## [In(H2O)6]³⁺ + C5H5N ⇌ [In(C5H5N)(H2O)5]³⁺ + H2O in water, ligand, in any protonation state: pyridine
LC-ωPBE-D3(BJ)/SMD//B3LYP-D4 with no outer waters results
remark: the same calculation in ωB97M-V/SMD missed its lab check; the method's mean absolute error on like measurements is 8.8 log units
log10 K_assoc at T = 25 °C: 5.4

## fluorinated (-111) facet of m-ZrO2 carrying 18.0 F per square nanometre, ligand transfer F* + SiHCl(CH3)2 → Cl* + SiHF(CH3)2, which hands Cl to a top Zr atom (originally bonded to 5 F and 3 O), surface unit cell of 1.33 nm²
ωB97M-V//r2SCAN+rVV10 results
remark: not checked against measurements; the ligand ends on another atom; the starting site has a lower form; the surface is metastable, as it has a lower form
E_rxn, isolated reactants to isolated products: 0.00 eV